CaAu₂SnS₄ (calcium gold tin sulfide) [I222, No. 23] | r²SCAN+rVV10 (remark: elastically unstable) | elastic constant C44: 1.5 GPa | elastic constant C55: 16.6 GPa | elastic constant C66: -2.7 GPa
AgSSb [Pnma, No. 62] | r2SCAN | r2SCAN-calculated gap in the absence of spin-orbit effects: 0.30 eV
Ru3B [Cmcm] | r2SCAN | electronic DOS at the Fermi energy: 0.78 per eV per atom
Sc4As3P [Cmmm] | r2SCAN | mean imaginary part of the interband dielectric function from 800 to 2500 nm: 7.9